{"formula": "glassy Sn₁₉.₂Ga₉In₈O₆₃.₈", "xc": "r2SCAN+rVV10", "remark": "a learned potential made the glass; this method failed its lab check; its conductivities tend to be low", "Allen-Feldman thermal conductivity (100 K) [W/(m K)]": 0.451, "Allen-Feldman thermal conductivity (150 K) [W/(m K)]": 0.602, "Allen-Feldman thermal conductivity (200 K) [W/(m K)]": 0.705, "Allen-Feldman thermal conductivity (250 K) [W/(m K)]": 0.777, "Allen-Feldman thermal conductivity (400 K) [W/(m K)]": 0.890, "Allen-Feldman thermal conductivity (500 K) [W/(m K)]": 0.924}